{"compound": "Ti5NbAl6", "space_group": "Immm", "system": "neutral V(Al) defect (next to 4 Al, 1 Nb and 7 Ti), calculated in a cell of 36 atoms", "method": "DFT-HSE06", "average DOS within approximately ±0.4 eV of the Fermi level [states/eV per atom]": 0.548}
{"compound": "Ru2Sn3Pb", "space_group": "Fmm2", "method": "DFT-HSE06", "average DOS within approximately ±0.4 eV of the Fermi level [states/eV per atom]": 0.485, "G_VRH [GPa]": 66.22, "VRH-averaged elastic modulus E [GPa]": 169.9, "largest normal-mode wavenumber at the simulation cell's Brillouin-zone center [cm⁻¹]": 224.7, "RuSn2–RuPb2 mixing energy (I4/mcm endmembers as reference) [meV per atom]": 14.07, "Voigt-Reuss-Hill Poisson ratio ν_VRH": 0.283}
{"compound": "AlNbCN", "space_group": "P3m1", "system": "O(C) defect, sublattice concentration 1/9", "method": "DFT-HSE06", "average DOS within approximately ±0.4 eV of the Fermi level [states/eV per atom]": 0.297}
{"compound": "Ti6Pt7Al16", "space_group": "Fm-3m", "system": "Pd(Pt) defect (site 1 of 2), sublattice concentration 1/7", "method": "DFT-r2SCAN", "average DOS within approximately ±0.4 eV of the Fermi level [states/eV per atom]": 0.302}
{"compound": "Mg2Ir3Zn6", "space_group": "C2/m", "system": "neutral Ir vacancy (next to 2 Mg and 10 Zn), 33-atom cell", "method": "DFT-r2SCAN", "average DOS within approximately ±0.4 eV of the Fermi level [states/eV per atom]": 0.369}
{"compound": "W5CrN6", "space_group": "P3m1", "system": "neutral W-on-Cr antisite, 48-atom cell", "method": "SOGGA11", "average DOS within approximately ±0.4 eV of the Fermi level [states/eV per atom]": 0.656, "spin polarization near the Fermi level [%]": -0.56, "total magnetic moment per cell [μ_B]": 4.843, "largest single-site spin moment (m_max) [μ_B]": 1.526}
{"compound": "Y8Ni4AlGa3", "space_group": "I4/mmm", "method": "DFT-r2SCAN", "average DOS within approximately ±0.4 eV of the Fermi level [states/eV per atom]": 0.588, "Y2NiGa–Y2NiAl mixing energy (P4/mmm endmembers as reference) [meV per atom]": 1.995}
{"compound": "Mo2PtAl9", "space_group": "R3", "system": "neutral Al-on-Mo antisite (next to 9 Al and 3 Pt), 48-atom cell", "method": "DFT-HSE06", "remark": "doubtful: the average over energy may be far from the value at the Fermi level itself, and can even change the other way", "average DOS within approximately ±0.4 eV of the Fermi level [states/eV per atom]": 0.258}
{"compound": "C15 ScAl2", "space_group": "Fd-3m", "system": "neutral C(i) defect, calculated in a cell of 24 atoms", "method": "DFT-PBEsol", "average DOS within approximately ±0.4 eV of the Fermi level [states/eV per atom]": 0.481}
{"compound": "TaMoFe4", "space_group": "F-43m", "system": "Re(Mo) defect, sublattice concentration 1/4", "method": "r2SCAN+rVV10", "average DOS within approximately ±0.4 eV of the Fermi level [states/eV per atom]": 0.769, "spin polarization near the Fermi level [%]": 9.24, "total magnetic moment per cell [μ_B]": 39.87, "largest single-site spin moment (m_max) [μ_B]": 2.510}
{"compound": "Hf2ZrW3C6", "space_group": "C2/m", "system": "neutral Zr(Hf) defect, calculated in a cell of 24 atoms", "method": "DFT-r2SCAN", "average DOS within approximately ±0.4 eV of the Fermi level [states/eV per atom]": 0.269}
{"compound": "Sc2Ge2Te5", "space_group": "R3m", "method": "OFR2", "average DOS within approximately ±0.4 eV of the Fermi level [states/eV per atom]": 0.196}
{"compound": "SnSi3", "space_group": "P3m1", "system": "As(Sn) defect (site 2 of 2), sublattice concentration 1/8", "method": "DFT-r2SCAN", "average DOS within approximately ±0.4 eV of the Fermi level [states/eV per atom]": 0.152}
{"compound": "Cu3Sn2Bi", "space_group": "P63/mmc", "system": "Sb(Sn) defect, sublattice concentration 1/12", "method": "DFT (LDA)", "average DOS within approximately ±0.4 eV of the Fermi level [states/eV per atom]": 0.398}
{"compound": "Ta3NbW2Ru2", "space_group": "Pmm2", "system": "neutral V(Ru) defect, calculated in a cell of 32 atoms", "method": "DFT-r2SCAN", "average DOS within approximately ±0.4 eV of the Fermi level [states/eV per atom]": 0.487}
{"compound": "Ba2Pt3ZnSi4", "space_group": "P-4m2", "system": "neutral B(i) defect, calculated in a cell of 30 atoms", "method": "r2SCAN+D3(BJ)-ATM", "average DOS within approximately ±0.4 eV of the Fermi level [states/eV per atom]": 0.406}